DFT results

Formula	Space group	System	Method	Remark	Theoretical bandgap energy [eV]
UCoAl4	P-62m	-	DFT (r2SCAN)	doubtful	0.00
B19 PtV	-	at 2.5 GPa	mBEEF	-	0.00